DFT results

Al$_{2}$GaPAs$_{2}$ [Imm2, #44] (+6.75% shear strain between [100] and [001]) was studied in r2SCAN+D4, where its hole eff. mass (directional harmonic avg.) equals 0.269 m_e, its energy difference ΔE with respect to the unstrained lattice equals 19.39 meV atom⁻¹ and its shear stress σ$_{s}$ equals 4.232 GPa. C10H10O4S2 [P-1] (at 4 GPa) was studied in r2SCAN+D3(BJ), where its hole eff. mass (directional harmonic avg.) equals 1.153 m_e. C18H12N4 [P-1] (-1.5% biaxial strain in the (001) plane) was studied in HSE06+D3 (remark: doubtful), where its hole eff. mass (directional harmonic avg.) equals 0.849 m_e. Within r2SCAN-L, B$_{2}$PAs [R3m, #160] (+2.4% biaxial strain in the (10-10) plane, other dimensions held) is found to have a hole eff. mass (directional harmonic avg.) of 0.261 m_e, an energy difference ΔE with respect to the unstrained lattice of 16.97 meV atom⁻¹ and an avg. in-plane stress (+ = tension) of 8.673 GPa. Within vdW-DF-cx, C$_{2}$H$_{6}$O$_{6}$ [P2$_{1}$/c, #14] (remark: doubtful: it relaxed to a cell whose proportions differ from the given one's by over 8%) is found to have a hole eff. mass (directional harmonic avg.) of 1.647 m_e. WO3 [Pbcn] (at 12 GPa) was studied in r2SCAN (remark: doubtful: the result may have an error that comes from the set-up or the analysis), where its hole eff. mass (directional harmonic avg.) equals 3.895 m_e. C$_{12}$H$_{10}$Cl$_{2}$HgN$_{2}$O$_{4}$ [P$\bar{1}$, #2] (-4.5% biaxial strain in the (001) plane, other dimensions held) was studied in LDA (remark: doubtful), where its hole eff. mass (directional harmonic avg.) equals 2.708 m_e. gallium sesquioxide [Pnma, #62] (+2.25% uniaxial strain along [100], other dimensions held) was studied in r2SCAN+D3(BJ), where its hole eff. mass (directional harmonic avg.) equals 3.579 m_e, its energy difference ΔE with respect to the unstrained lattice equals 4.859 meV atom⁻¹ and its uniaxial stress (tension positive) equals 6.546 GPa. K$_{4}$Sn$_{4}$As$_{2}$SbP [Cm, #8] was studied in PBEsol, where its hole eff. mass (directional harmonic avg.) equals 0.392 m_e. Be$_{2}$Si$_{2}$P$_{3}$Bi [C2, #5] was studied in r2SCAN, where its hole eff. mass (directional harmonic avg.) equals 0.328 m_e, its Hill shear modulus equals 62.92 GPa, its Hill-averaged Young's modulus equals 151.1 GPa, its Poisson's ratio (Hill) equals 0.201 and its longitudinal sound velocity v$_{l}$ (polycrystalline) equals 6.366 km/s. corrosive sublimate [Cmc2$_{1}$, #36] (on the lattice of HgBr2) was studied in r2SCAN+D3(BJ) (remark: doubtful), where its hole eff. mass (directional harmonic avg.) equals 1.587 m_e. monoclinic benzene (C$_{6}$H$_{6}$) was studied in rev-vdW-DF2 (remark: doubtful), where its hole eff. mass (directional harmonic avg.) equals 3.873 m_e. Na2SnBrI3 [I4mm] (at 1.5 GPa) was studied in N12, where its hole eff. mass (directional harmonic avg.) equals 0.111 m_e. Within HLE17, Li2Ba2AsBi [P-6m2] (on the lattice of Li2Ba2SbBi) is found to have a hole eff. mass (directional harmonic avg.) of 0.357 m_e. Within PBEsol, LiNbRuGe [F$\bar{4}$3m, #216] is found to have a hole eff. mass (directional harmonic avg.) of 0.588 m_e, a Hill shear modulus of 84.17 GPa, a Hill-averaged Young's modulus of 219.0 GPa, a c$_{11}$ of 249.7 GPa and a c$_{12}$ of 149.9 GPa. PbTiAs$_{2}$O$_{8}$ [C2/m, #12] (+1.5% biaxial strain in the (010) plane) was studied in PBEsol (remark: doubtful), where its hole eff. mass (directional harmonic avg.) equals 1.094 m_e. argon [Im$\bar{3}$m, #229] (at 2 GPa) was studied in rVV10 (remark: doubtful), where its hole eff. mass (directional harmonic avg.) equals 1.708 m_e. BaNa2GeSSe3 [Cm] (+2% biaxial strain in the (001) plane) was studied in r2SCAN, where its hole eff. mass (directional harmonic avg.) equals 1.107 m_e, its energy difference ΔE with respect to the unstrained lattice equals 3.513 meV atom⁻¹ and its avg. in-plane stress (+ = tension) equals 1.088 GPa. SrPb2Se3 [Immm] was studied in PBEsol, where its hole eff. mass (directional harmonic avg.) equals 0.230 m_e, its Hill shear modulus equals 27.29 GPa, its Hill-averaged Young's modulus equals 69.46 GPa, its Poisson's ratio (Hill) equals 0.273 and its longitudinal sound velocity v$_{l}$ (polycrystalline) equals 3.518 km/s. Within PBEsol+D3, BaSi7P10 [P1] is found to have a hole eff. mass (directional harmonic avg.) of 1.141 m_e. AgYF4 [P4/mmm] was studied in PBEsol (remark: doubtful), where its hole eff. mass (directional harmonic avg.) equals 7.588 m_e. BTe [Fmm2, #42] was studied in LDA (remark: doubtful), where its hole eff. mass (directional harmonic avg.) equals 0.286 m_e. Within PBEsol, Mg2Zn3S2Te3 [R3m] is found to have a hole eff. mass (directional harmonic avg.) of 0.278 m_e. Within r2SCAN, chalcopyrite silver gallium ditelluride is found to have a hole eff. mass (directional harmonic avg.) of 0.165 m_e.